{"compound": "NaMgAs", "space_group": "P4/nmm", "system": "at 0.5 GPa", "method": "PBEsol", "softest optical mode frequency at q = 0 (negative if unstable) [cm-1]": 89.78}
{"compound": "KLaHf₂O₆", "space_group": "I4̄2m", "method": "MACE-MPA-0 (machine-learned potential)", "softest optical mode frequency at q = 0 (negative if unstable) [cm-1]": -97.34}
{"compound": "Al2NP", "space_group": "P3m1", "system": "+4.5% shear strain between [0001] and [1-100]", "method": "r2SCAN", "softest optical mode frequency at q = 0 (negative if unstable) [cm-1]": 158.8}
{"compound": "MgZnO₂", "space_group": "P3m1", "system": "[11̄00], [112̄0] shear strain component = +4.5%", "method": "MACE-MPA-0 (machine-learned potential)", "softest optical mode frequency at q = 0 (negative if unstable) [cm-1]": 125.6}
{"compound": "CdHgS₂", "space_group": "P4/mmm", "method": "PET-MAD-S 1.6 (machine-learned potential)", "softest optical mode frequency at q = 0 (negative if unstable) [cm-1]": 52.96}
{"compound": "YSc₂N₃", "space_group": "I4/mmm", "system": "(001) in-plane biaxial strain of +0.8%", "method": "r2SCAN", "softest optical mode frequency at q = 0 (negative if unstable) [cm-1]": 153.1}
{"compound": "HfTa₃C₂O₂", "space_group": "P3m1", "method": "MACE-MPA-0 (machine-learned potential)", "softest optical mode frequency at q = 0 (negative if unstable) [cm-1]": 42.01}
{"compound": "AgO", "space_group": "P42/mmc", "system": "+0.8% biaxial strain in the (001) plane", "method": "r2SCAN", "softest optical mode frequency at q = 0 (negative if unstable) [cm-1]": 117.0}
{"compound": "CuAlBr₄ (copper(I) tetrabromoaluminate)", "space_group": "Cmmm", "method": "PBE+D3(BJ)", "softest optical mode frequency at q = 0 (negative if unstable) [cm-1]": -50.12}
{"compound": "CaCl₂ (calcium chloride)", "space_group": "Fm3̄m", "system": "(001) in-plane biaxial strain of +1%", "measured": "unstrained CaCl2 (hydrophilite, Pnnm): refractive index = 1.605 (at 589 nm)", "method": "PBEsol", "softest optical mode frequency at q = 0 (negative if unstable) [cm-1]": 151.1, "direction-averaged optical dielectric constant": 3.197, "static refractive index n(0) averaged over directions": 1.788, "birefringence (ne − no)": -0.002}
{"compound": "Cd₂Ge₂S₃Te", "space_group": "Pmmm", "method": "SevenNet-l3i5 (machine-learned potential)", "softest optical mode frequency at q = 0 (negative if unstable) [cm-1]": -160.0}
{"compound": "PtNiCu", "space_group": "P3m1", "method": "MACE-MPA-0 (machine-learned potential)", "softest optical mode frequency at q = 0 (negative if unstable) [cm-1]": 80.85}